compound & symmetry & system & method & remark & calculated gap between the highest occupied and lowest unoccupied levels [eV] \\
\hline
Si7 Sn1 & R3m & (0001) biaxial strain, ε∥ = +1% & DFT (PBEsol) & - & 0.000 \\
Al2 Ga4 N3 P3 & P3m1 & C_{N} (site 1 of 3), 11.1% C substitution & DFT (PBE) & - & 0.000 \\
Ge1 Sb2 Se4 & R3m & In_{Ge}, 1-in-4 replacement & rev-vdW-DF2 & - & 0.000 \\
Ge1 Si3 & P-6m2 & B_{Si} (site 1 of 3), 1-in-24 replacement & GFN1-xTB (tight binding) & - & 0.000 \\
Al1 Cu1 S1 Se1 & Cm & Cl_{S}, 11.1% Cl-doped, at a (11-20) biaxial strain of -2.25% (ordered structure's axes) & PW91 & - & 0.000 \\
Hf1 Se4 Zr1 & P-3m1 & As_{Se} (next to 3 Hf), 1-in-16 replacement & PBE+D3(BJ) & - & 0.000 \\
Ga1 In1 Se2 & P-3m1 & Pb_{In}, 1-in-8 replacement & PBE+D3(BJ) & doubtful: the moment doesn't fit the electron count, so bands are partly filled on this k-mesh & 0.000 \\
Al2 As3 Ga1 & P3m1 & neutral Vac_{As} (next to 3 Al and 1 Ga), biaxial ε∥ = +1% in (0001) ({111} in cubic indices), 54 atoms/cell & DFT (PBEsol) & - & 0.000 \\
Cd5 Se1 Te5 Zn1 & P3m1 & Br_{Te} (site 4 of 5), 1-in-15 replacement & AM05 & - & 0.000 \\
W3MoS2Se6 & P3m1 & As substituting for Se (site 3 of 6), 16.7% As & DFT (r2SCAN) & - & 0.000 \\
Al2 In2 P1 Sb3 & P3m1 & - & MS2 & - & 0.000 \\
Ge2 Si1 Sn1 & P-4m2 & B_{Si}, 12.5% B substitution & DFT (PBEsol) & - & 0.000 \\